{"formula": "baddeleyite (zirconia)", "case": "H interstitial complexed with substitutional Ca on the Zr site, charge 0, spin 1/2, about C1 symmetry, nucleus: Ca with 1 H at 2.21 Å and 7 O at 2.22 to 2.50 Å, part of the defect, 2.5 Å from the atom with the most spin", "xc": "DFT-HSE06", "remark": "this charge is never the stable one; the isotropic part lacks core polarization", "⁴³Ca hyperfine tensor eigenvalue of smallest absolute value [MHz]": 0.87, "middle principal ⁴³Ca hyperfine interaction constant by absolute value [MHz]": 0.91, "largest principal ⁴³Ca hyperfine interaction constant by absolute value [MHz]": -2.57}
{"formula": "wurtzite AlN", "sg": "P63mc", "case": "Ca on Al's site next to Ti on Al's site, charge +1, spin 1/2, about C1 symmetry, nucleus: Ca with 5 N at 2.16 to 2.84 Å, part of the defect, 2.21 Å from the atom with the most spin", "xc": "DFT-HSE06", "remark": "the isotropic part lacks core polarization", "⁴³Ca hyperfine tensor eigenvalue of smallest absolute value [MHz]": -8.97, "middle principal ⁴³Ca hyperfine interaction constant by absolute value [MHz]": -9.13, "largest principal ⁴³Ca hyperfine interaction constant by absolute value [MHz]": -34.7}